Simulation summary

AsBiCaSn<sub>2</sub> in P3m1, trigonal was studied in PBEsol, where its DOS within ~0.2 eV of E<sub>F</sub> equals 0.579 states/eV per atom.
Within LDA, WC-type NbN in P-6m2 (-3.6% biaxial strain in the (10-10) plane, other dimensions held) is found to have a DOS within ~0.2 eV of E<sub>F</sub> of 0.130 states/eV per atom, an E(ε) − E(0) of 84.93 meV/atom and a mean biaxial stress (tension positive) of -38.23 GPa.
Within optB88-vdW, SnSi7 in P3m1 (-2% biaxial strain in the (0001) plane) is found to have a DOS within ~0.2 eV of E<sub>F</sub> of 0.111 states/eV per atom.
Within WC, AuIn<sub>2</sub>Sb<sub>2</sub> in P-1, triclinic (+1.5% biaxial strain in (001), no Poisson relaxation) is found to have a DOS within ~0.2 eV of E<sub>F</sub> of 0.404 states/eV per atom.